HSE12s+SOC gives a (110)-oriented TaWGe₂Si₂ surface [P4/mmm] (11.6 Å film) a work function of 4.40 eV.
WC gives a (0001)-oriented YGa₃ surface [R3̄m] (9.2 Å film) a work function of 3.70 eV.
r²SCAN predicts that a (101̄0)-oriented Ti₂CSb surface [P6₃/mmc] (11.1 Å film) has a work function of 3.37 eV.
r²SCAN gives a slab cut parallel to the (100) plane of Ag₅Al₃ (about 9 Å thick ({103} on the underlying tetragonal axes)) a work function of 4.31 eV.
r²SCAN predicts that a (110)-oriented Sc₄CoNi₃ surface [P4/mmm] (11.0 Å film) (remark: doubtful) has a work function of 3.73 eV.
GGA-PBEsol predicts that a (110)-oriented TiVO₄ surface [Pmma] (7.9 Å film) has a work function of 4.68 eV.
TM gives a (101̄0)-oriented MgHfAs₂ surface [R3̄m] (6.6 Å film) a work function of 4.74 eV.
DFT-LDA predicts that an ultrathin sheet of Mn₂SSe₂ [R3̄m] (1 layer) has a work function of 5.34 eV.
HSE gives a (111) film of Pd2Ni6N (about 8 Å thick (on the ordered crystal's own axes), with Co for the outermost Ni) (remark: doubtful) a work function of 4.53 eV.
r²SCAN gives a (110)-oriented Ti₈C₃N₂ surface [C2/m] (10.2 Å film) a work function of 3.26 eV.
HSE predicts that the (110) surface of Sc5Ru4Au [P4/mmm] (6.8 Å film) has a work function of 4.09 eV.
GGA-PBEsol predicts that a (100)-oriented BaPd₂Sb₂ surface [P4/nmm] (9.4 Å film) has a work function of 3.83 eV.